{"compound": "Ca2IrZn", "space_group": "Amm2", "method": "r2SCAN meta-GGA", "electronic density of states at the Fermi level N(EF) [per eV per atom]": 0.39}
{"compound": "Zn3Al13", "space_group": "Amm2, no. 38", "method": "r2SCAN meta-GGA", "plasma frequency [eV]": 9.52, "square root of the mean-square Fermi velocity [×10⁵ m/s]": 12.6, "λ × ρ0 [×10⁻¹⁶ Ω m²]": 7.32, "plasma frequency along the direction where it is lowest [eV]": 9.40, "maximum plasma frequency [eV]": 9.70, "ρ0λ along the best axis [×10⁻¹⁶ Ω m²]": 7.15}
{"compound": "Mo3O4(PO4)3", "space_group": "P-1, no. 2", "method": "r2SCAN+U", "mean atomic volume [Å³ per atom]": 13.7}
{"compound": "K2UTiTe4", "space_group": "P2/m, no. 10", "method": "r2SCAN+rVV10", "magnitude of ms(U) with SOC [μ_B]": 2.35, "magnitude of ms(Ti) with SOC [μ_B]": 1.34, "total ms (with SOC) [μB per formula unit]": 3.91}
{"compound": "Pd5Pt2Cu5", "space_group": "C2/m, no. 12", "method": "r2SCAN meta-GGA", "number of electrons in occupied 4d states per Pd atom": 9.4, "band center ε_4d − EF of occupied Pd states [eV]": -2.68, "number of electrons in occupied 5d states per Pt atom": 9.1, "band center ε_5d − EF of occupied Pt states [eV]": -3.01, "number of electrons in occupied 3d states per Cu atom": 9.8, "band center ε_3d − EF of occupied Cu states [eV]": -2.22}
{"compound": "Ba6SbP2Cl3", "space_group": "C2/m, no. 12", "method": "r2SCAN+rVV10", "calculated smallest direct gap including spin–orbit coupling (SOC) [eV]": 0.83}
{"compound": "Zr2TaSe6", "space_group": "C2/m, no. 12", "method": "r2SCAN+rVV10", "ΔEf [eV atom⁻¹]": -1.32}
{"compound": "DyPaS4", "space_group": "P2/m, no. 10", "method": "r2SCAN+rVV10", "mean atomic volume [Å³ per atom]": 26.6}